Task: estimate the r2SCAN+rVV10//rev-vdW-DF2 result for Mo(CH$_3$)F$_5$_ads on molybdenum (111) (remark: the same calculation in rev-vdW-DF2 missed its lab check).
Answer: formation energy ΔE$_f$ with respect to solid molybdenum and gaseous CH$_4$, HF and H$_2$ -5.54 eV

Task: estimate the LAK on r2SCAN geometries result for an O atom (bonded to 2 In and 1 Ga; to 3 In and 1 Ga without the defect; 2.29 Å from the defect) at an O vacancy (charge 0; the missing O was bonded to 1 In and 2 Ga; nearest metals Ga at 1.7 Å, Ga at 1.7 Å, In at 2.5 Å, In at 2.9 Å and Ga at 3.2 Å) in amorphous In-Ga oxide (In:Ga = 1:1) (remark: such values missed their lab check; a learned potential made the glass).
Answer: ¹⁷O C_Q 4.70 MHz

Q: What does B2GP-PLYP-D3(BJ)//ωB97X-D3(BJ) give for the RhH(CO)⁻ + CO channel of dissociative attachment to RhH(CO)$_2$ in the gas phase (remark: not checked against measurements)?
A: The thermochemical threshold at 0 K is 0.37 eV.

Task: estimate the r2SCAN+rVV10 result for a C atom (in a molecule with no bond to the surface; bonded to H and 2 C; one of 2 alike) of intact adsorbed pyrrole on amorphous Al$_2$O$_3$ with 7.2 OH groups/nm² (coverage 0.90 per nm²) (remark: one small patch, and a learned potential made the glass; the surface is metastable, as it has a lower form; a bond of the surface opens).
Answer: bonded C–H distance 1.08 Å, smallest bond length d(C–C) 1.38 Å, max. C-C bond distance 1.42 Å and height above the topmost non-hydrogen atom of the adsorbate-free surface 0.7 Å